DFT results

Nb2W3 (I4/mmm), neutral tungsten-on-niobium antisite defect (WNb), 25-atom supercell, W-rich conditions
functional: DFT-LDA
remark: doubtful: it includes the strain energy of another functional's geometry
ΔEf: -0.05 eV

ordered Ga0.8Al0.2As (Cm), neutral gallium-on-arsenic antisite defect (GaAs) (site 1 of 5), 30-atom cell, chemical potentials of the pure elements
functional: PET-OMat-S (machine-learned potential)
ΔEf: 1.92 eV

alpha-quartz SiO2(0001) surface, d_slab = 9.1 Å
functional: PBE+D3
remark: doubtful: it includes the strain energy of another functional's geometry
γ_surf: 2.35 J m⁻²
experiment: SiO2 (quartz, P3121): mean surface energy 0.78 J/m² (powder)

CaIrO3 (Cmcm), fluorine replacing oxygen (FO) (5-fold site), 1 out of 18
functional: GGA-PBEsol
N(E) within ~0.4 eV of EF: 0.467 states/eV per atom
spin polarization P close to the Fermi level: -3.21 %
total spin magnetic moment of the cell: 1.381 Bohr magnetons
largest single-site spin moment (m_max): 0.124 Bohr magnetons

ordered SnS1.5Se0.5, 2D sheet
functional: HSE06@PBE
E_vac − E_VBM: 6.66 eV

InGa2Al2P2As3 (Pm)
functional: PBE0
calculated E_gap: 2.40 eV

Na3AlGeSe(0 1 0) surface (Ima2), d_slab = 20.6 Å
functional: PBEsol+D3(BJ)
E_vac − E_CBM: 1.64 eV

FeCoNi (Imm2)
functional: GGA-PBEsol
ΔHf: 0.01 eV atom⁻¹